formula	space group	functional	theoretical minimum vertical gap between the valence and conduction bands [eV]	lab value
SrYTiN3	C2/c, #15	HSE	3.01	-
perovskite NaSbO3	Pnma	HSE	3.02	NaSbO3 (ilmenite, R-3): band gap 3.6 eV
AuAsI	P-1	HSE	1.62	-
RuGa2Al	P42/mnm, #136	HSE	1.11	-